Calculated properties

B4N2PAs (space group No. 8) | DFT-r2SCAN | harmonic average of the effective mass of holes over crystal directions 0.276 m_e
Sc2In2GaN5 (space group No. 160), pressurized to 5 GPa | DFT-PBEsol (remark: doubtful) | harmonic average of the effective mass of holes over crystal directions 0.442 m_e
C18H14O2S2 (space group No. 2), pressurized to 4 GPa | optB88-vdW (remark: doubtful) | harmonic average of the effective mass of holes over crystal directions 1.118 m_e
CsRbK2Sr4Bi4 (space group No. 107), under biaxial strain of +0.8% in the (001) plane | DFT-r2SCAN | harmonic average of the effective mass of holes over crystal directions 0.807 m_e | median photon energy hν for optical transitions 3.311 eV | energy difference ΔE with respect to the unstrained lattice 0.364 meV atom⁻¹ | mean in-plane stress σ∥ (positive = tensile) 0.171 GPa
Be2Mg3Se2Te3 (space group No. 160), ε_biax = +2% in the (0001) plane, all other strains zero | DFT-PBEsol | harmonic average of the effective mass of holes over crystal directions 0.451 m_e | energy difference ΔE with respect to the unstrained lattice 6.203 meV atom⁻¹ | mean in-plane stress σ∥ (positive = tensile) 1.874 GPa
Mg5S2SeTe2 (space group No. 12) | LMBJ | harmonic average of the effective mass of holes over crystal directions 0.477 m_e
Ca4Mg2As2BiSb (space group No. 8), uniaxial ε_[001] = +1%, ε⊥ = 0 | DFT (LDA) | harmonic average of the effective mass of holes over crystal directions 0.352 m_e
C6H12N2S4 (space group No. 2), pressurized to 2 GPa | TASK (remark: doubtful) | harmonic average of the effective mass of holes over crystal directions 1.921 m_e